First-principles data

formula, case, functional, remark, Ga 1s XPS binding energy shift (initial-state approximation) referenced to the mean of all Ga sites in the defect-free film [eV], initial-state Ga 1s core-level binding energy shift relative to the same atom in the defect-free structure [eV]
amorphous indium-gallium oxide (1:5 In:Ga), "Ga atom (bonded to 5 O; 3.92 Å from the defect) at an O vacancy holding one H (charge -1; as H on metal; the missing O was bonded to 1 In and 2 Ga; nearest metals Ga at 1.4 Å, Ga at 1.6 Å, In at 2.4 Å, Ga at 2.9 Å and Ga at 3.4 Å)", r2SCAN meta-GGA, "not checked against measurements; a learned potential made the glass; metals trap two of the electrons, and in HSE06 such forms are almost never as stable as charge +1; without the cell's charged background, about 0.2 eV higher per unit of positive charge; with the core hole its sign may differ", -0.18, -0.15